## Cd₂Hg₄Zn₆Te₃Se₉ (Fmm2, No. 42)
HSE06 results
remark: doubtful: it includes the strain energy of another functional's geometry
ΔH_mix relative to CdHg₂Zn₃Se₆ (Pmm2) and CdHg₂Zn₃Te₆ (Pmm2): 9.963 meV/atom